Calculated properties

formula; symmetry; method; result
monoclinic Na₂LaBiTe₄; P2/m, No. 10; DFT-r2SCAN; "crystal density 5.518 g/cm³; average nearest-neighbor distance ⟨dNN⟩ 3.204 Å; lattice parameter a 7.911 Å; unit-cell parameter b 4.570 Å; cell parameter along the c axis 7.977 Å; β (conventional cell) 109.3 °"
monoclinic CdPbAsSb; Cc, No. 9; DFT-r2SCAN; "crystal density 6.462 g/cm³; average nearest-neighbor distance ⟨dNN⟩ 2.719 Å; lattice parameter a 9.099 Å; unit-cell parameter b 9.101 Å; cell parameter along the c axis 7.823 Å; β (conventional cell) 125.0 °"
rhombohedral NaReCl₆; R3̄, No. 148; DFT-r2SCAN; "crystal density 3.191 g/cm³; average nearest-neighbor distance ⟨dNN⟩ 2.389 Å; cell parameter along the c axis 6.974 Å; ⟨dNN⟩ (Na site, 12-fold coordination) 3.476 Å"
CrRu2Si; R-3m; DFT-PBEsol; "crystal density 9.355 g/cm³; average nearest-neighbor distance ⟨dNN⟩ 2.528 Å; lattice parameter a 4.142 Å; cell parameter along the c axis 10.11 Å; ⟨dNN⟩ (Si site, 8-fold coordination) 2.534 Å"
ZnLaAg2; R-3m; DFT-PBEsol; "crystal density 7.995 g/cm³; average nearest-neighbor distance ⟨dNN⟩ 2.802 Å; lattice parameter a 4.570 Å; cell parameter along the c axis 14.47 Å; ⟨dNN⟩ (Zn site, 6-fold coordination) 2.716 Å"
tetragonal SrMgGa₂Al; I4̄m2, No. 119; DFT-r2SCAN; "crystal density 4.170 g/cm³; average nearest-neighbor distance ⟨dNN⟩ 2.777 Å; lattice parameter a 4.397 Å; cell parameter along the c axis 11.47 Å; ⟨dNN⟩ (Ga site, 5-fold coordination) 2.682 Å"
trigonal SrCaZn₂Si₂; P3̄m1, No. 164; DFT-r2SCAN; "crystal density 3.889 g/cm³; average nearest-neighbor distance ⟨dNN⟩ 2.715 Å; lattice parameter a 4.237 Å; cell parameter along the c axis 8.642 Å; ⟨dNN⟩ (Ca site, 12-fold coordination) 3.185 Å"
orthorhombic K₃AuO₂; Ibam, No. 72; DFT-HSE06; "crystal density 4.575 g/cm³; average nearest-neighbor distance ⟨dNN⟩ 2.359 Å; lattice parameter a 6.011 Å; unit-cell parameter b 11.81 Å; cell parameter along the c axis 7.078 Å; ⟨dNN⟩ (Au site, 2-fold coordination) 2.047 Å"
cubic CaLaAuGa; F4̄3m, No. 216; DFT-r2SCAN; "crystal density 7.240 g/cm³; average nearest-neighbor distance ⟨dNN⟩ 3.214 Å; lattice parameter a 7.422 Å; ⟨dNN⟩ (Au site, 8-fold coordination) 3.214 Å"
monoclinic ZnAsP; Cm, No. 8; DFT-PBEsol; "crystal density 5.527 g/cm³; average nearest-neighbor distance ⟨dNN⟩ 2.517 Å; lattice parameter a 5.983 Å; unit-cell parameter b 3.442 Å; cell parameter along the c axis 5.364 Å; β (conventional cell) 111.3 °"
monoclinic Sc₂TaNbSe₈; C2, No. 5; DFT-r2SCAN; "crystal density 5.939 g/cm³; average nearest-neighbor distance ⟨dNN⟩ 2.550 Å; lattice parameter a 7.927 Å; unit-cell parameter b 13.82 Å; cell parameter along the c axis 6.340 Å; β (conventional cell) 126.7 °"
orthorhombic SnPtTe₄; Imma, No. 74; DFT-r2SCAN; "crystal density 7.151 g/cm³; average nearest-neighbor distance ⟨dNN⟩ 2.747 Å; lattice parameter a 8.066 Å; unit-cell parameter b 8.303 Å; cell parameter along the c axis 11.43 Å; ⟨dNN⟩ (Te site, 3-fold coordination) 2.825 Å"
tetragonal RbSrH₂F; P4/mmm, No. 123; DFT-HSE06; "crystal density 2.940 g/cm³; average nearest-neighbor distance ⟨dNN⟩ 2.583 Å; lattice parameter a 4.817 Å; cell parameter along the c axis 4.724 Å; ⟨dNN⟩ (Sr site, 6-fold coordination) 2.393 Å"
triclinic MgIn₂Se₂Te₂; P1, No. 1; DFT-r2SCAN; "crystal density 4.864 g/cm³; average nearest-neighbor distance ⟨dNN⟩ 2.658 Å; lattice parameter a 6.068 Å; unit-cell parameter b 6.174 Å; cell parameter along the c axis 7.389 Å; ⟨dNN⟩ (In site, 4-fold coordination) 2.712 Å"
trigonal MgCd₂Zn₃Se₆; P3m1, No. 156; DFT-r2SCAN; "crystal density 5.024 g/cm³; average nearest-neighbor distance ⟨dNN⟩ 2.500 Å; lattice parameter a 4.136 Å; cell parameter along the c axis 20.50 Å; ⟨dNN⟩ (Se site, 4-fold coordination) 2.545 Å"
rhombohedral La₂SbAs; R3̄m, No. 166; DFT-PBEsol; "crystal density 6.368 g/cm³; average nearest-neighbor distance ⟨dNN⟩ 3.108 Å; lattice parameter a 4.427 Å; cell parameter along the c axis 21.88 Å; ⟨dNN⟩ (Sb site, 6-fold coordination) 3.205 Å"